Simulation summary

| Crystal | Case | Functional | Remark | Result |
|---|---|---|---|---|
| a-SiO$_2$ with a surface OH coverage of 4.1 per nm² | reaction OH* + MeSH → SMe* + H2O (MeSH = methanethiol), 1.45 nm² supercell | HSE06-D3(BJ)//r2SCAN+rVV10 | not checked against measurements; one patch of a glass that a learned potential made; the reference surface relaxed to a lower form; the slab has a lower form | energy change of reaction from isolated reactants to adsorbed products 0.27 eV; reaction energy between isolated reactants and isolated products 0.65 eV; byproduct desorption energy, E$_{des}$ 0.38 eV |
| amorphous In-Ga-Zn oxide (In:Ga:Zn = 2:1:1) | In atom (bonded to 4 O and 1 H; to 5 O without the defect; 2.31 Å from the defect) at an O vacancy holding one H (charge -1; as H on metal; the missing O was bonded to 2 In and 2 Zn; nearest metals Zn at 1.5 Å, Zn at 2.1 Å, In at 2.5 Å, In at 2.5 Å and In at 2.9 Å) | DFT-r2SCAN | such values missed their lab check, which had only other elements; a learned potential made the glass; it may ionize in a larger cell; metals trap two of the electrons, and in HSE06 such forms are almost never as stable as charge +1; includes a lasting rearrangement of the glass | ¹¹⁵In quadrupolar coupling constant C_Q -158 MHz; asymmetry parameter η of the electric field gradient tensor 0.55 |
| tetragonal polymorph of ZrO$_2$ (P42/nmc) with 6.25% of its cation sites taken by Ba and 6.25% by Mo | σ = 0, single SQS configuration, Zr$_{28}$Ba$_2$Mo$_2$O$_{64}$ | r2SCAN+rVV10 | this method missed its lab check; the tetragonal cell is distorted, and is tetragonal only on average | average low-frequency dielectric constant at constant strain 41.7; smallest principal static relative permittivity, strain-clamped 24.6; intermediate principal clamped static permittivity ε^S 42.1; highest principal component of the static clamped-strain permittivity 58.4 |
| antipolar orthorhombic (Pbca) Hf0.5Zr0.5O2 with Sc on 6.25% of the cation sites and compensating vacancies on 1.56% of the O sites | clamped to the polar phase's (001) plane at -2% biaxial strain, in its own lowest orientation, one quasi-random Hf15Zr15Sc2O63 cell | r2SCAN+rVV10 | not checked against measurements | energy above the polar Pca2_1 film -45.6 meV per formula unit |
| clean C54-TiSi$_2$(001) slab | surface Si atom (bonded to H, 2 Si and 4 Ti; level with the adsorbate-free surface's top heavy atom) beside reacted GeH4 (split into GeH3 (on Si and Ti) and H (on Si and Ti)), surface coverage 0.64 nm⁻² | r2SCAN+rVV10 | the thin slab distorts; the surface is metastable, as it has a lower form; other products may be lower | length of the Si–H bond 1.66 Å; length of the shortest silicon–silicon bond 2.52 Å; longest Si-Si bond distance 2.59 Å; shortest Si–Ti bond 2.61 Å; Si-Ti bond length (max) 2.97 Å |
| gaseous GeCl | name: chlorogermylidyne radical | binary-encounter-Bethe (BEB) theory on Hartree-Fock orbitals with an ωB97M-V threshold | not checked against measurements | electron energy at the ionization cross section maximum 57 eV |
| gaseous La(OMe)2 | name: dimethoxolanthanum | PBE0-D3(BJ)//ωB97X-D3(BJ) | not checked against measurements | IE_v 5.00 eV; adiabatic IE 4.82 eV; vertical electron affinity EA_v 0.57 eV; adiabatic electron affinity (EA_a) 0.56 eV; VDE of the anion 0.63 eV |
| cyclopentadienyl formation on Mo(110) via cyclo[CH(O)CHCHCHCH]* → C5H5* + O* | - | harmonic transition-state theory on r2SCAN+rVV10//rev-vdW-DF2 | the same calculation in rev-vdW-DF2 missed its lab check on barriers | log10(k$_1$/s⁻¹), forward step, T = 200 °C 11.1; log10(k$_1$/s⁻¹), forward step, T = 300 °C 11.5; log10(k$_1$/s⁻¹), forward step, T = 400 °C 11.8; lg(k$_{rev}$/s⁻¹) at 300 °C, site-normalised, unit coverages -4.4 |